Simulation summary

When a neutral missing fluorine atom (VF) in cubic CaF$_2$ (24-atom cell) is calculated with PW91, the net spin moment of the cell is 1 μB and the largest spin moment on one atom is 0.038 μB. We ran DFT (r2SCAN) on PdAs$_2$ in Pa-3, cubic and found that its density of states within about 0.4 eV of the Fermi level is 0.181 states/eV per atom.